Relaxed structures from a DFT study of these cases:
- a 2-atom Sb cluster on Ru(0001), with a full layer of H in fcc hollows
- a single Sb adatom on Ru(0001), with a full layer of H in fcc hollows
- a 3-atom Sb cluster on Ru(0001), with a full layer of H in fcc hollows
- a 4-atom Sb cluster on Ru(0001), with a full layer of H in fcc hollows
- a 5-atom Sb cluster on Ru(0001), with a full layer of H in fcc hollows
- a 6-atom Sb cluster on Ru(0001), with a full layer of H in fcc hollows

They can include metastable forms and reference structures, such as a clean host or a free molecule. Learned potentials proposed many of the starting structures, and made any amorphous part.

A slab (H16Ru64Sb4), relaxed in PBEsol with the first 32 atoms held:
84
Lattice="10.788 0 0 -5.394 9.3427 0 0 0 25.9" pbc="T T F"
Ru -0.002 1.559 2
Ru 2.695 1.559 2
Ru 5.392 1.559 2
Ru 8.089 1.559 2
Ru -1.35 3.894 2
Ru 1.347 3.894 2
Ru 4.044 3.894 2
Ru 6.741 3.894 2
Ru -2.699 6.23 2
Ru -0.002 6.23 2
Ru 2.695 6.23 2
Ru 5.392 6.23 2
Ru -4.047 8.566 2
Ru -1.35 8.566 2
Ru 1.347 8.566 2
Ru 4.044 8.566 2
Ru 1.347 0.78 4.126
Ru 4.044 0.78 4.126
Ru 6.741 0.78 4.126
Ru 9.438 0.78 4.126
Ru -0.002 3.116 4.126
Ru 2.695 3.116 4.126
Ru 5.392 3.116 4.126
Ru 8.089 3.116 4.126
Ru -1.35 5.452 4.126
Ru 1.347 5.452 4.126
Ru 4.044 5.452 4.126
Ru 6.741 5.452 4.126
Ru -2.699 7.787 4.126
Ru -0.002 7.787 4.126
Ru 2.695 7.787 4.126
Ru 5.392 7.787 4.126
Ru 0 1.548 6.212
Ru 2.689 1.554 6.198
Ru 5.396 1.56 6.226
Ru 8.098 1.553 6.235
Ru -1.354 3.892 6.22
Ru 1.358 3.874 6.229
Ru 4.047 3.883 6.223
Ru 6.741 3.905 6.235
Ru -2.707 6.237 6.212
Ru -0.014 6.249 6.229
Ru 2.697 6.231 6.245
Ru 5.411 6.222 6.214
Ru -4.037 8.572 6.202
Ru -1.357 8.563 6.198
Ru 1.339 8.575 6.223
Ru 4.047 8.586 6.214
H 0.055 4.705 7.48
H 2.672 4.718 7.519
H 1.374 6.966 7.519
H 4.017 6.993 7.457
Ru 1.359 0.776 8.313
Ru 4.038 0.776 8.299
Ru 6.742 0.817 8.324
Ru 9.441 0.808 8.321
Ru 5.425 3.098 8.323
Ru 8.061 3.099 8.332
Ru 6.767 5.44 8.321
Ru -2.695 7.8 8.313
Ru -0.022 3.071 8.414
Ru 2.723 3.056 8.401
Ru -1.399 5.456 8.414
Ru -0.04 7.84 8.401
Ru 5.436 7.812 8.375
Ru 4.112 5.43 8.549
Ru 2.711 7.856 8.549
Ru 1.333 5.443 8.696
H 0.048 0.03 9.37
H 2.692 0 9.366
H 5.328 0.055 9.378
H 8.116 0.092 9.417
H 1.349 2.273 9.397
H 4.058 2.255 9.377
H 6.74 2.337 9.393
H 9.434 2.276 9.398
H 5.484 4.651 9.417
H 8.034 4.7 9.398
H -3.997 7.038 9.37
H -1.404 7.042 9.397
Sb -0.331 4.482 10.618
Sb 4.272 7.14 10.621
Sb 2.828 4.36 10.662
Sb 1.143 7.281 10.662

A slab (H16Ru64Sb4), relaxed in RPBE with the first 32 atoms held:
84
Lattice="10.788 0 0 -5.394 9.3427 0 0 0 25.9" pbc="T T F"
Ru -0.002 1.559 2
Ru 2.695 1.559 2
Ru 5.392 1.559 2
Ru 8.089 1.559 2
Ru -1.35 3.894 2
Ru 1.347 3.894 2
Ru 4.044 3.894 2
Ru 6.741 3.894 2
Ru -2.699 6.23 2
Ru -0.002 6.23 2
Ru 2.695 6.23 2
Ru 5.392 6.23 2
Ru -4.047 8.566 2
Ru -1.35 8.566 2
Ru 1.347 8.566 2
Ru 4.044 8.566 2
Ru 1.347 0.78 4.126
Ru 4.044 0.78 4.126
Ru 6.741 0.78 4.126
Ru 9.438 0.78 4.126
Ru -0.002 3.116 4.126
Ru 2.695 3.116 4.126
Ru 5.392 3.116 4.126
Ru 8.089 3.116 4.126
Ru -1.35 5.452 4.126
Ru 1.347 5.452 4.126
Ru 4.044 5.452 4.126
Ru 6.741 5.452 4.126
Ru -2.699 7.787 4.126
Ru -0.002 7.787 4.126
Ru 2.695 7.787 4.126
Ru 5.392 7.787 4.126
Ru 0.004 1.555 6.282
Ru 2.698 1.556 6.27
Ru 5.391 1.567 6.274
Ru 8.09 1.551 6.279
Ru -1.343 3.898 6.279
Ru 1.329 3.888 6.254
Ru 4.068 3.877 6.289
Ru 6.716 3.909 6.3
Ru -2.706 6.227 6.274
Ru -0.002 6.229 6.265
Ru 2.681 6.238 6.253
Ru 5.42 6.218 6.289
Ru -4.044 8.565 6.27
Ru -1.353 8.567 6.278
Ru 1.348 8.566 6.265
Ru 4.041 8.584 6.254
H 2.701 4.652 7.517
H 4.065 7.015 7.517
Ru 1.348 0.78 8.422
Ru 4.031 0.763 8.415
Ru 6.748 0.768 8.42
Ru 9.437 0.807 8.425
Ru -0.025 3.103 8.425
Ru 8.119 3.099 8.382
Ru -1.336 5.452 8.42
Ru -2.69 7.807 8.415
Ru -0.007 7.79 8.41
Ru 2.687 3.074 8.543
Ru 1.297 5.465 8.514
Ru 2.659 7.823 8.515
Ru 5.424 7.816 8.543
Ru 5.442 3.091 8.575
Ru 6.787 5.421 8.575
Ru 4.014 5.469 8.589
H 0.037 0.032 9.509
H 2.687 0.006 9.49
H 8.052 0.077 9.521
H -1.323 2.321 9.496
H 1.34 2.289 9.509
H 4.005 2.344 9.528
H -0.085 4.668 9.521
H 5.289 4.733 9.53
H -1.283 7.019 9.463
H 6.716 7.039 9.528
H 1.27 7.053 9.519
H 0.023 9.281 9.463
H 6.07 1.854 9.657
H -2.616 5.496 9.658
Sb 6.932 3.784 10.843
Sb 2.549 4.505 10.81
Sb 4.116 7.218 10.81
Sb 4.934 4.936 12.581

A slab (H16Ru64Sb4), relaxed in PBEsol with the first 32 atoms held:
84
Lattice="10.788 0 0 -5.394 9.3427 0 0 0 25.9" pbc="T T F"
Ru -0.002 1.559 2
Ru 2.695 1.559 2
Ru 5.392 1.559 2
Ru 8.089 1.559 2
Ru -1.35 3.894 2
Ru 1.347 3.894 2
Ru 4.044 3.894 2
Ru 6.741 3.894 2
Ru -2.699 6.23 2
Ru -0.002 6.23 2
Ru 2.695 6.23 2
Ru 5.392 6.23 2
Ru -4.047 8.566 2
Ru -1.35 8.566 2
Ru 1.347 8.566 2
Ru 4.044 8.566 2
Ru 1.347 0.78 4.126
Ru 4.044 0.78 4.126
Ru 6.741 0.78 4.126
Ru 9.438 0.78 4.126
Ru -0.002 3.116 4.126
Ru 2.695 3.116 4.126
Ru 5.392 3.116 4.126
Ru 8.089 3.116 4.126
Ru -1.35 5.452 4.126
Ru 1.347 5.452 4.126
Ru 4.044 5.452 4.126
Ru 6.741 5.452 4.126
Ru -2.699 7.787 4.126
Ru -0.002 7.787 4.126
Ru 2.695 7.787 4.126
Ru 5.392 7.787 4.126
Ru 0.003 1.556 6.228
Ru 2.698 1.552 6.216
Ru 5.391 1.566 6.221
Ru 8.09 1.55 6.224
Ru -1.342 3.898 6.224
Ru 1.323 3.886 6.205
Ru 4.071 3.874 6.23
Ru 6.719 3.907 6.242
Ru -2.705 6.228 6.222
Ru -0.004 6.23 6.215
Ru 2.674 6.242 6.206
Ru 5.424 6.217 6.231
Ru -4.04 8.567 6.216
Ru -1.352 8.567 6.223
Ru 1.346 8.568 6.215
Ru 4.039 8.591 6.205
H 2.691 4.655 7.407
H 4.057 7.021 7.407
Ru 1.35 0.778 8.321
Ru 4.03 0.759 8.319
Ru 6.751 0.768 8.32
Ru 9.437 0.811 8.327
Ru -0.029 3.101 8.327
Ru 8.122 3.097 8.29
Ru -1.334 5.449 8.32
Ru -2.687 7.809 8.319
Ru -0.006 7.79 8.308
Ru 2.685 3.068 8.41
Ru 5.438 3.093 8.435
Ru 6.783 5.424 8.435
Ru 1.292 5.466 8.405
Ru 2.655 7.827 8.405
Ru 5.428 7.82 8.41
Ru 4.011 5.47 8.452
H -1.285 7.017 9.346
H 0.024 9.284 9.345
H 0.031 0.032 9.378
H 2.688 0.006 9.378
H 8.06 0.074 9.404
H -1.329 2.325 9.387
H 1.336 2.294 9.378
H 4.005 2.351 9.389
H -0.079 4.662 9.404
H 5.289 4.732 9.368
H 1.276 7.049 9.397
H 6.709 7.036 9.389
H 5.993 1.832 9.518
H -2.636 5.575 9.517
Sb 6.915 3.795 10.628
Sb 2.579 4.507 10.609
Sb 4.129 7.192 10.609
Sb 4.925 4.943 12.325

A slab (H16Ru64Sb5), relaxed in r2SCAN+rVV10 with the first 32 atoms held:
85
Lattice="10.788 0 0 -5.394 9.3427 0 0 0 25.9" pbc="T T F"
Ru -0.002 1.559 2
Ru 2.695 1.559 2
Ru 5.392 1.559 2
Ru 8.089 1.559 2
Ru -1.35 3.894 2
Ru 1.347 3.894 2
Ru 4.044 3.894 2
Ru 6.741 3.894 2
Ru -2.699 6.23 2
Ru -0.002 6.23 2
Ru 2.695 6.23 2
Ru 5.392 6.23 2
Ru -4.047 8.566 2
Ru -1.35 8.566 2
Ru 1.347 8.566 2
Ru 4.044 8.566 2
Ru 1.347 0.78 4.126
Ru 4.044 0.78 4.126
Ru 6.741 0.78 4.126
Ru 9.438 0.78 4.126
Ru -0.002 3.116 4.126
Ru 2.695 3.116 4.126
Ru 5.392 3.116 4.126
Ru 8.089 3.116 4.126
Ru -1.35 5.452 4.126
Ru 1.347 5.452 4.126
Ru 4.044 5.452 4.126
Ru 6.741 5.452 4.126
Ru -2.699 7.787 4.126
Ru -0.002 7.787 4.126
Ru 2.695 7.787 4.126
Ru 5.392 7.787 4.126
Ru 0 1.55 6.209
Ru 2.696 1.56 6.197
Ru 5.39 1.551 6.208
Ru 8.09 1.565 6.239
Ru -1.365 3.897 6.227
Ru 1.374 3.878 6.241
Ru 4.017 3.878 6.241
Ru 6.754 3.897 6.226
Ru -2.699 6.253 6.212
Ru -0.01 6.252 6.229
Ru 5.401 6.25 6.229
Ru -4.038 8.569 6.207
Ru -1.36 8.569 6.206
Ru 1.34 8.575 6.22
Ru 4.049 8.575 6.22
Ru 2.696 6.23 6.263
H 0.087 4.71 7.489
H 5.302 4.709 7.489
H 1.384 6.947 7.536
H 4.004 6.947 7.536
H 2.694 4.743 7.621
Ru 1.359 0.785 8.309
Ru 4.031 0.784 8.312
Ru 6.745 0.817 8.322
Ru 9.434 0.817 8.324
Ru 8.089 3.073 8.342
Ru -2.7 7.826 8.329
Ru -0.032 3.087 8.425
Ru 2.695 3.051 8.438
Ru 5.422 3.087 8.428
Ru -1.38 5.471 8.399
Ru 6.77 5.47 8.399
Ru -0.037 7.838 8.405
Ru 5.427 7.838 8.404
Ru 2.695 7.869 8.565
Ru 1.305 5.457 8.776
Ru 4.085 5.457 8.773
H 2.696 0.007 9.388
H 0.055 0.063 9.369
H 5.336 0.064 9.37
H 8.088 0.116 9.415
H 1.32 2.257 9.403
H 4.07 2.255 9.404
H 6.741 2.261 9.417
H 9.437 2.263 9.417
H -2.698 4.762 9.386
H -3.988 7.066 9.389
H -1.41 7.065 9.389
Sb -0.43 4.482 10.641
Sb 5.82 4.482 10.642
Sb 2.697 4.242 10.742
Sb 1.121 7.32 10.69
Sb 4.268 7.321 10.689

A slab (H16Ru64Sb5), relaxed in r2SCAN+rVV10 with the first 32 atoms held:
85
Lattice="10.788 0 0 -5.394 9.3427 0 0 0 25.9" pbc="T T F"
Ru -0.002 1.559 2
Ru 2.695 1.559 2
Ru 5.392 1.559 2
Ru 8.089 1.559 2
Ru -1.35 3.894 2
Ru 1.347 3.894 2
Ru 4.044 3.894 2
Ru 6.741 3.894 2
Ru -2.699 6.23 2
Ru -0.002 6.23 2
Ru 2.695 6.23 2
Ru 5.392 6.23 2
Ru -4.047 8.566 2
Ru -1.35 8.566 2
Ru 1.347 8.566 2
Ru 4.044 8.566 2
Ru 1.347 0.78 4.126
Ru 4.044 0.78 4.126
Ru 6.741 0.78 4.126
Ru 9.438 0.78 4.126
Ru -0.002 3.116 4.126
Ru 2.695 3.116 4.126
Ru 5.392 3.116 4.126
Ru 8.089 3.116 4.126
Ru -1.35 5.452 4.126
Ru 1.347 5.452 4.126
Ru 4.044 5.452 4.126
Ru 6.741 5.452 4.126
Ru -2.699 7.787 4.126
Ru -0.002 7.787 4.126
Ru 2.695 7.787 4.126
Ru 5.392 7.787 4.126
Ru 0.002 1.549 6.226
Ru 2.687 1.559 6.209
Ru 5.399 1.562 6.226
Ru 8.097 1.554 6.235
Ru -1.35 3.895 6.226
Ru 1.356 3.896 6.231
Ru 4.039 3.89 6.23
Ru 6.74 3.903 6.235
Ru -2.705 6.238 6.226
Ru 0.004 6.237 6.231
Ru 2.681 6.221 6.242
Ru 5.409 6.222 6.22
Ru -4.032 8.574 6.204
Ru -1.354 8.559 6.209
Ru 1.34 8.564 6.23
Ru 4.045 8.584 6.22
H 3.998 6.982 7.463
H 0.133 4.755 7.62
H 2.6 4.763 7.665
H 1.375 6.884 7.665
Ru 1.365 0.769 8.322
Ru 4.042 0.779 8.298
Ru 6.744 0.823 8.32
Ru 9.44 0.816 8.322
Ru 5.43 3.096 8.32
Ru 8.051 3.094 8.32
Ru 6.774 5.436 8.322
Ru -2.699 7.808 8.324
Ru -0.01 3.067 8.432
Ru 2.704 3.057 8.422
Ru -1.397 5.468 8.433
Ru -0.049 7.824 8.421
Ru 5.433 7.81 8.386
Ru 4.115 5.449 8.574
Ru 2.729 7.848 8.572
Ru 1.329 5.44 8.939
H 0.058 0.03 9.365
H 2.701 0.004 9.378
H 5.327 0.08 9.353
H 8.114 0.106 9.401
H 1.331 2.244 9.403
H 4.075 2.241 9.353
H 6.735 2.332 9.407
H 9.419 2.264 9.386
H 5.494 4.643 9.402
H 8.015 4.691 9.386
H -3.992 7.049 9.366
H -1.439 7.043 9.405
Sb 4.321 7.169 10.645
Sb -0.479 4.397 10.697
Sb 3.054 4.26 10.751
Sb 1.169 7.526 10.751
Sb 1.293 5.421 12.712

A slab (H16Ru64Sb5), relaxed in RPBE with the first 32 atoms held:
85
Lattice="10.788 0 0 -5.394 9.3427 0 0 0 25.9" pbc="T T F"
Ru -0.002 1.559 2
Ru 2.695 1.559 2
Ru 5.392 1.559 2
Ru 8.089 1.559 2
Ru -1.35 3.894 2
Ru 1.347 3.894 2
Ru 4.044 3.894 2
Ru 6.741 3.894 2
Ru -2.699 6.23 2
Ru -0.002 6.23 2
Ru 2.695 6.23 2
Ru 5.392 6.23 2
Ru -4.047 8.566 2
Ru -1.35 8.566 2
Ru 1.347 8.566 2
Ru 4.044 8.566 2
Ru 1.347 0.78 4.126
Ru 4.044 0.78 4.126
Ru 6.741 0.78 4.126
Ru 9.438 0.78 4.126
Ru -0.002 3.116 4.126
Ru 2.695 3.116 4.126
Ru 5.392 3.116 4.126
Ru 8.089 3.116 4.126
Ru -1.35 5.452 4.126
Ru 1.347 5.452 4.126
Ru 4.044 5.452 4.126
Ru 6.741 5.452 4.126
Ru -2.699 7.787 4.126
Ru -0.002 7.787 4.126
Ru 2.695 7.787 4.126
Ru 5.392 7.787 4.126
Ru 2.695 1.56 6.243
Ru -0.001 1.552 6.252
Ru 5.392 1.552 6.252
Ru 8.089 1.565 6.286
Ru -1.361 3.898 6.275
Ru 1.372 3.881 6.287
Ru 4.018 3.881 6.287
Ru 6.751 3.898 6.275
Ru -2.699 6.249 6.257
Ru -0.008 6.248 6.274
Ru 2.695 6.229 6.312
Ru 5.399 6.248 6.275
Ru -4.04 8.568 6.254
Ru -1.357 8.568 6.254
Ru 1.342 8.571 6.268
Ru 4.049 8.571 6.268
H 0.103 4.716 7.581
H 5.288 4.716 7.581
H 1.389 6.938 7.625
H 4.001 6.938 7.625
H 2.695 4.748 7.719
Ru 1.356 0.788 8.395
Ru 4.035 0.788 8.395
Ru 6.742 0.814 8.408
Ru 9.436 0.814 8.408
Ru 8.089 3.079 8.435
Ru -2.699 7.818 8.412
Ru -0.026 3.085 8.527
Ru 2.695 3.059 8.542
Ru 5.417 3.085 8.527
Ru -1.381 5.472 8.494
Ru 6.772 5.472 8.494
Ru -0.036 7.834 8.508
Ru 5.426 7.834 8.508
Ru 2.695 7.865 8.681
Ru 1.309 5.459 8.926
Ru 4.081 5.459 8.925
H 2.695 0.009 9.477
H 0.056 0.063 9.482
H 5.335 0.063 9.482
H 8.089 0.122 9.53
H 1.322 2.253 9.525
H 4.068 2.253 9.525
H 6.747 2.259 9.526
H 9.431 2.259 9.526
H -2.699 4.768 9.514
H -3.99 7.067 9.509
H -1.408 7.067 9.509
Sb -0.463 4.461 10.793
Sb 5.853 4.46 10.793
Sb 2.696 4.214 10.915
Sb 1.11 7.34 10.855
Sb 4.281 7.339 10.855

A slab (H16Ru64Sb5), relaxed in PBEsol with the first 32 atoms held:
85
Lattice="10.788 0 0 -5.394 9.3427 0 0 0 25.9" pbc="T T F"
Ru -0.002 1.559 2
Ru 2.695 1.559 2
Ru 5.392 1.559 2
Ru 8.089 1.559 2
Ru -1.35 3.894 2
Ru 1.347 3.894 2
Ru 4.044 3.894 2
Ru 6.741 3.894 2
Ru -2.699 6.23 2
Ru -0.002 6.23 2
Ru 2.695 6.23 2
Ru 5.392 6.23 2
Ru -4.047 8.566 2
Ru -1.35 8.566 2
Ru 1.347 8.566 2
Ru 4.044 8.566 2
Ru 1.347 0.78 4.126
Ru 4.044 0.78 4.126
Ru 6.741 0.78 4.126
Ru 9.438 0.78 4.126
Ru -0.002 3.116 4.126
Ru 2.695 3.116 4.126
Ru 5.392 3.116 4.126
Ru 8.089 3.116 4.126
Ru -1.35 5.452 4.126
Ru 1.347 5.452 4.126
Ru 4.044 5.452 4.126
Ru 6.741 5.452 4.126
Ru -2.699 7.787 4.126
Ru -0.002 7.787 4.126
Ru 2.695 7.787 4.126
Ru 5.392 7.787 4.126
Ru -0.001 1.549 6.202
Ru 5.392 1.549 6.202
Ru 2.695 1.558 6.196
Ru 8.089 1.566 6.231
Ru -1.367 3.895 6.22
Ru 1.372 3.875 6.234
Ru 4.018 3.875 6.234
Ru 6.757 3.895 6.22
Ru -2.699 6.251 6.204
Ru -0.012 6.251 6.223
Ru 5.402 6.252 6.223
Ru -4.038 8.57 6.202
Ru -1.359 8.57 6.202
Ru 1.341 8.577 6.216
Ru 4.049 8.577 6.216
Ru 2.695 6.23 6.252
H 0.07 4.7 7.458
H 5.32 4.701 7.458
H 1.38 6.954 7.509
H 4.011 6.954 7.509
H 2.695 4.736 7.583
Ru 1.356 0.785 8.301
Ru 4.035 0.785 8.301
Ru 6.742 0.815 8.316
Ru 9.436 0.815 8.316
Ru 8.089 3.076 8.346
Ru -2.699 7.817 8.315
Ru 2.695 3.046 8.422
Ru -0.027 3.078 8.407
Ru 5.417 3.078 8.406
Ru -1.385 5.474 8.382
Ru 6.775 5.474 8.382
Ru -0.04 7.84 8.391
Ru 5.431 7.84 8.392
Ru 2.695 7.867 8.537
Ru 1.306 5.455 8.72
Ru 4.085 5.455 8.72
H 2.695 0.008 9.364
H 0.046 0.059 9.369
H 5.345 0.06 9.369
H 8.089 0.112 9.41
H 1.325 2.264 9.405
H 4.065 2.264 9.405
H 6.751 2.27 9.413
H 9.428 2.271 9.413
H -2.699 4.745 9.388
H -3.998 7.062 9.389
H -1.4 7.061 9.389
Sb -0.419 4.481 10.612
Sb 5.81 4.48 10.612
Sb 2.695 4.276 10.713
Sb 1.13 7.29 10.664
Sb 4.261 7.29 10.664

A slab (H16Ru64Sb5), relaxed in RPBE with the first 32 atoms held:
85
Lattice="10.788 0 0 -5.394 9.3427 0 0 0 25.9" pbc="T T F"
Ru -0.002 1.559 2
Ru 2.695 1.559 2
Ru 5.392 1.559 2
Ru 8.089 1.559 2
Ru -1.35 3.894 2
Ru 1.347 3.894 2
Ru 4.044 3.894 2
Ru 6.741 3.894 2
Ru -2.699 6.23 2
Ru -0.002 6.23 2
Ru 2.695 6.23 2
Ru 5.392 6.23 2
Ru -4.047 8.566 2
Ru -1.35 8.566 2
Ru 1.347 8.566 2
Ru 4.044 8.566 2
Ru 1.347 0.78 4.126
Ru 4.044 0.78 4.126
Ru 6.741 0.78 4.126
Ru 9.438 0.78 4.126
Ru -0.002 3.116 4.126
Ru 2.695 3.116 4.126
Ru 5.392 3.116 4.126
Ru 8.089 3.116 4.126
Ru -1.35 5.452 4.126
Ru 1.347 5.452 4.126
Ru 4.044 5.452 4.126
Ru 6.741 5.452 4.126
Ru -2.699 7.787 4.126
Ru -0.002 7.787 4.126
Ru 2.695 7.787 4.126
Ru 5.392 7.787 4.126
Ru 0.001 1.551 6.276
Ru 2.69 1.562 6.262
Ru 5.398 1.562 6.275
Ru 8.097 1.554 6.285
Ru -1.347 3.896 6.271
Ru 1.355 3.896 6.266
Ru 4.038 3.891 6.275
Ru 6.74 3.903 6.285
Ru -2.704 6.236 6.277
Ru 0.004 6.236 6.267
Ru 2.681 6.222 6.278
Ru 5.406 6.223 6.268
Ru -4.034 8.573 6.253
Ru -1.35 8.559 6.262
Ru 1.341 8.562 6.275
Ru 4.044 8.581 6.268
H 3.988 6.976 7.542
H 0.157 4.765 7.711
H 2.585 4.769 7.753
H 1.375 6.865 7.752
Ru 1.362 0.773 8.412
Ru 4.047 0.782 8.393
Ru 6.743 0.813 8.409
Ru 9.441 0.812 8.414
Ru 5.422 3.102 8.409
Ru 8.058 3.098 8.411
Ru 6.771 5.439 8.415
Ru -2.697 7.803 8.412
Ru -0.008 3.077 8.529
Ru 2.702 3.07 8.522
Ru -1.387 5.466 8.53
Ru -0.038 7.816 8.521
Ru 5.431 7.81 8.488
Ru 4.103 5.446 8.677
Ru 2.72 7.841 8.677
Ru 1.333 5.444 9.124
H 0.059 0.03 9.483
H 2.701 0.005 9.478
H 5.338 0.071 9.476
H 8.103 0.099 9.524
H 1.332 2.244 9.521
H 4.076 2.256 9.476
H 6.736 2.334 9.5
H 9.418 2.274 9.499
H 5.484 4.636 9.524
H 8.025 4.688 9.5
H -3.993 7.048 9.483
H -1.439 7.043 9.521
Sb 4.311 7.162 10.799
Sb -0.483 4.394 10.877
Sb 3.022 4.264 10.951
Sb 1.155 7.497 10.951
Sb 1.243 5.394 13.024

A slab (H16Ru64Sb5), relaxed in PBEsol with the first 32 atoms held:
85
Lattice="10.788 0 0 -5.394 9.3427 0 0 0 25.9" pbc="T T F"
Ru -0.002 1.559 2
Ru 2.695 1.559 2
Ru 5.392 1.559 2
Ru 8.089 1.559 2
Ru -1.35 3.894 2
Ru 1.347 3.894 2
Ru 4.044 3.894 2
Ru 6.741 3.894 2
Ru -2.699 6.23 2
Ru -0.002 6.23 2
Ru 2.695 6.23 2
Ru 5.392 6.23 2
Ru -4.047 8.566 2
Ru -1.35 8.566 2
Ru 1.347 8.566 2
Ru 4.044 8.566 2
Ru 1.347 0.78 4.126
Ru 4.044 0.78 4.126
Ru 6.741 0.78 4.126
Ru 9.438 0.78 4.126
Ru -0.002 3.116 4.126
Ru 2.695 3.116 4.126
Ru 5.392 3.116 4.126
Ru 8.089 3.116 4.126
Ru -1.35 5.452 4.126
Ru 1.347 5.452 4.126
Ru 4.044 5.452 4.126
Ru 6.741 5.452 4.126
Ru -2.699 7.787 4.126
Ru -0.002 7.787 4.126
Ru 2.695 7.787 4.126
Ru 5.392 7.787 4.126
Ru 0.001 1.549 6.219
Ru 2.688 1.558 6.204
Ru 5.399 1.562 6.22
Ru 8.096 1.555 6.229
Ru -1.351 3.894 6.219
Ru 1.356 3.893 6.226
Ru 4.041 3.888 6.222
Ru 6.741 3.902 6.229
Ru -2.706 6.238 6.219
Ru 0.002 6.238 6.226
Ru 2.682 6.223 6.235
Ru 5.411 6.22 6.213
Ru -4.032 8.574 6.198
Ru -1.354 8.559 6.204
Ru 1.34 8.567 6.222
Ru 4.044 8.586 6.213
H 4.005 6.986 7.438
H 0.117 4.741 7.572
H 2.609 4.752 7.614
H 1.372 6.895 7.614
Ru 1.362 0.77 8.311
Ru 4.044 0.78 8.29
Ru 6.743 0.819 8.314
Ru 9.439 0.815 8.316
Ru 5.427 3.098 8.314
Ru 8.054 3.095 8.316
Ru 6.771 5.436 8.316
Ru -2.7 7.806 8.311
Ru -0.01 3.063 8.413
Ru 2.704 3.051 8.402
Ru -1.4 5.471 8.413
Ru -0.053 7.827 8.402
Ru 5.435 7.812 8.37
Ru 4.115 5.448 8.538
Ru 2.728 7.851 8.539
Ru 1.33 5.442 8.885
H 0.051 0.028 9.361
H 2.699 0.004 9.362
H 5.337 0.077 9.355
H 8.106 0.103 9.4
H 1.334 2.249 9.399
H 4.081 2.252 9.355
H 6.734 2.334 9.394
H 9.412 2.276 9.384
H 5.489 4.636 9.4
H 8.023 4.682 9.384
H -3.998 7.042 9.361
H -1.433 7.042 9.399
Sb 4.309 7.161 10.618
Sb 3.014 4.286 10.713
Sb -0.448 4.415 10.665
Sb 1.172 7.478 10.714
Sb 1.293 5.421 12.729

A slab (H16Ru64Sb6), relaxed in r2SCAN+rVV10 with the first 32 atoms held:
86
Lattice="10.788 0 0 -5.394 9.3427 0 0 0 25.9" pbc="T T F"
Ru -0.002 1.559 2
Ru 2.695 1.559 2
Ru 5.392 1.559 2
Ru 8.089 1.559 2
Ru -1.35 3.894 2
Ru 1.347 3.894 2
Ru 4.044 3.894 2
Ru 6.741 3.894 2
Ru -2.699 6.23 2
Ru -0.002 6.23 2
Ru 2.695 6.23 2
Ru 5.392 6.23 2
Ru -4.047 8.566 2
Ru -1.35 8.566 2
Ru 1.347 8.566 2
Ru 4.044 8.566 2
Ru 1.347 0.78 4.126
Ru 4.044 0.78 4.126
Ru 6.741 0.78 4.126
Ru 9.438 0.78 4.126
Ru -0.002 3.116 4.126
Ru 2.695 3.116 4.126
Ru 5.392 3.116 4.126
Ru 8.089 3.116 4.126
Ru -1.35 5.452 4.126
Ru 1.347 5.452 4.126
Ru 4.044 5.452 4.126
Ru 6.741 5.452 4.126
Ru -2.699 7.787 4.126
Ru -0.002 7.787 4.126
Ru 2.695 7.787 4.126
Ru 5.392 7.787 4.126
Ru -0.004 1.551 6.212
Ru 2.696 1.574 6.219
Ru 5.394 1.551 6.212
Ru 8.09 1.569 6.226
Ru -1.366 3.894 6.218
Ru 1.376 3.883 6.233
Ru 4.015 3.883 6.233
Ru 6.757 3.894 6.218
Ru -2.698 6.247 6.211
Ru -0.002 6.253 6.222
Ru 5.394 6.253 6.223
Ru -4.046 8.566 6.221
Ru -1.351 8.566 6.221
Ru 1.348 8.567 6.223
Ru 4.043 8.567 6.224
Ru 2.695 6.23 6.274
H 0.124 4.732 7.522
H 5.265 4.731 7.521
H 1.419 6.949 7.571
H 3.97 6.946 7.572
H 2.696 4.757 7.651
Ru 1.359 0.782 8.311
Ru 4.032 0.782 8.311
Ru 6.75 0.811 8.317
Ru 9.43 0.812 8.318
Ru 8.09 3.074 8.342
Ru -2.698 7.819 8.329
Ru 2.696 3.049 8.416
Ru -0.025 3.087 8.411
Ru 5.417 3.087 8.412
Ru -1.375 5.466 8.388
Ru 6.767 5.467 8.388
Ru -0.049 7.837 8.375
Ru 5.44 7.837 8.375
Ru 2.696 7.867 8.674
Ru 1.307 5.461 8.844
Ru 4.085 5.461 8.841
H 2.695 0 9.38
H 0.034 0.1 9.352
H 5.357 0.101 9.351
H 1.296 2.264 9.391
H 4.094 2.264 9.391
H 6.746 2.266 9.403
H 9.433 2.268 9.404
H -2.698 4.748 9.369
H -3.957 7.03 9.38
H -1.44 7.029 9.38
H 8.09 0.12 9.453
Sb -0.434 4.456 10.645
Sb 5.826 4.457 10.644
Sb 2.697 4.254 10.847
Sb 1.072 7.331 10.761
Sb 4.319 7.328 10.761
Sb 2.69 6.263 12.935
